DFT results

Q: What does DD-r2SCAN give for Cr on Hf's site in monoclinic HfO2 (space group P21/c) (net spin 2 μB at charge 0 and 3 μB at charge -1) (remark: such values missed their lab check)?
A: The relaxation energy (charge 0, from the geometry of charge -1) is 1.08 eV, the Huang Rhys factor (charge 0, from the geometry of charge -1) is 22, the effective phonon energy (charge 0, along the 0/-1 configuration coordinate) is 42 meV, the relaxation energy (charge -1, from the geometry of charge 0) is 1.29 eV, the Huang Rhys factor (charge -1, from the geometry of charge 0) is 28 and the effective phonon energy (charge -1, along the 0/-1 configuration coordinate) is 41 meV.

Task: estimate the DFT (r2SCAN) result for a nearest-neighbor S_Si–Niᵢ pair in Si (N↑ − N↓ equivalent to 0 μB at q = +2 and 1 μB at q = +1) (remark: such values missed their lab check).
Answer: relaxation energy (charge +2, from the geometry of charge +1) 0.07 eV, Huang Rhys factor (charge +2, from the geometry of charge +1) 3.6, effective phonon energy (charge +2, along the +2/+1 configuration coordinate) 19 meV, relaxation energy (charge +1, from the geometry of charge +2) 0.05 eV, Huang Rhys factor (charge +1, from the geometry of charge +2) 3.4 and effective phonon energy (charge +1, along the +2/+1 configuration coordinate) 16 meV

Q: What does DFT (r2SCAN) give for the Be_C defect in 4H-SiC (quasi-cubic C site, spin moment 0 μB in charge state +4 and 1 μB in charge state +3) (remark: it has rearranged away from the named sites; an unsure charge correction; such values missed their lab check)?
A: The relaxation energy (charge +4, from the geometry of charge +3) is 0.51 eV, the Huang Rhys factor (charge +4, from the geometry of charge +3) is 11, the effective phonon energy (charge +4, along the +4/+3 configuration coordinate) is 42 meV, the relaxation energy (charge +3, from the geometry of charge +4) is 0.48 eV, the Huang Rhys factor (charge +3, from the geometry of charge +4) is 10 and the effective phonon energy (charge +3, along the +4/+3 configuration coordinate) is 42 meV.

Task: estimate the DFT (r2SCAN) result for a nearest-neighbor Sn_Si–V_O pair in alpha-quartz SiO₂ (space group #154) (N↑ − N↓ equivalent to 0 μB at q = 0 and 1 μB at q = -1) (remark: from an extrapolated curve; such values missed their lab check).
Answer: relaxation energy (charge -1, from the geometry of charge 0) 1.66 eV and Huang Rhys factor (charge -1, from the geometry of charge 0) 66

Q: What does hybrid DFT (HSE06) give for a vacancy of O next to interstitial H in β-Ga2O3 (space group C2/m) (on the O site with 3 Ga neighbours at a mean 1.91 Å, net spin 0 μB at charge +3 and 1 μB at charge +2, in a metastable form at charge +3) (remark: it has rearranged away from the named sites; one charge is never the lowest (negative U); the pair isn't bound at some charges; from an extrapolated curve; such values missed their lab check)?
A: The relaxation energy (charge +2, from the geometry of charge +3) is 1.92 eV.

Task: estimate the HISS result for a nearest-neighbor P_Si–Hᵢ pair in β-Si₃N₄ (N↑ − N↓ equivalent to 1 μB at q = -1 and 0 μB at q = -2) (remark: it has rearranged away from the named sites; one charge is never the lowest (negative U); such values missed their lab check).
Answer: relaxation energy (charge -1, from the geometry of charge -2) 1.39 eV, Huang Rhys factor (charge -1, from the geometry of charge -2) 27, effective phonon energy (charge -1, along the -1/-2 configuration coordinate) 47 meV, relaxation energy (charge -2, from the geometry of charge -1) 1.26 eV, Huang Rhys factor (charge -2, from the geometry of charge -1) 21 and effective phonon energy (charge -2, along the -1/-2 configuration coordinate) 54 meV

Task: estimate the DFT (r2SCAN) result for the Pt_Ga defect in GaN (N↑ − N↓ equivalent to 1 μB at q = +2 and 2 μB at q = +1) (remark: such values missed their lab check).
Answer: relaxation energy (charge +2, from the geometry of charge +1) 0.39 eV, Huang Rhys factor (charge +2, from the geometry of charge +1) 12, effective phonon energy (charge +2, along the +2/+1 configuration coordinate) 23 meV, relaxation energy (charge +1, from the geometry of charge +2) 0.45 eV, Huang Rhys factor (charge +1, from the geometry of charge +2) 13 and effective phonon energy (charge +1, along the +2/+1 configuration coordinate) 26 meV

Q: What does DFT (r2SCAN) give for the Re_Ga defect in InGaZnO₄ (space group #10) (ordered-cation model, N↑ − N↓ equivalent to 0 μB at q = +4 and 1 μB at q = +3) (remark: one charge would lose its carrier to a band; such values missed their lab check)?
A: The relaxation energy (charge +4, from the geometry of charge +3) is 0.76 eV, the Huang Rhys factor (charge +4, from the geometry of charge +3) is 21, the effective phonon energy (charge +4, along the +4/+3 configuration coordinate) is 28 meV, the relaxation energy (charge +3, from the geometry of charge +4) is 0.86 eV, the Huang Rhys factor (charge +3, from the geometry of charge +4) is 24 and the effective phonon energy (charge +3, along the +4/+3 configuration coordinate) is 30 meV.

Q: What does DD-r2SCAN give for interstitial Co in alpha-Al2O3 (space group R-3c) (net spin 0 μB at charge -1 and 1 μB at charge -2) (remark: a lower electronic state was found; such values missed their lab check)?
A: The relaxation energy (charge -1, from the geometry of charge -2) is 3.34 eV.